Calculated properties

Ca2Ni3ZnAs4 [P-4m2] / r2SCAN meta-GGA (remark: metallic, and in good metals electrons carry most of the heat) / Pugh's ratio B/G 2.57 / longitudinal sound velocity vL 4.93 km s⁻¹ / speed of sound (transverse waves) 2.49 km s⁻¹ / average speed of sound 2.80 km s⁻¹ / Debye temperature 325 K / κ_min 0.84 W/mK
CuPt7Ca2P3 [I-4m2] / r2SCAN meta-GGA (remark: metallic, and in good metals electrons carry most of the heat) / Pugh's ratio B/G 3.08 / longitudinal sound velocity vL 4.39 km s⁻¹ / speed of sound (transverse waves) 2.09 km s⁻¹ / average speed of sound 2.35 km s⁻¹ / Debye temperature 275 K / κ_min 0.73 W/mK
Er2Pd2Pb [P4/mbm] / r2SCAN meta-GGA (remark: metallic, and in good metals electrons carry most of the heat) / Pugh's ratio B/G 2.90 / longitudinal sound velocity vL 3.45 km s⁻¹ / speed of sound (transverse waves) 1.68 km s⁻¹ / average speed of sound 1.89 km s⁻¹ / Debye temperature 201 K / κ_min 0.49 W/mK
CaCo2P2O8 [C2/c] / r2SCAN+U / Pugh's ratio B/G 2.95 / longitudinal sound velocity vL 5.98 km s⁻¹ / speed of sound (transverse waves) 2.89 km s⁻¹ / average speed of sound 3.24 km s⁻¹ / Debye temperature 420 K / κ_min 1.2 W/mK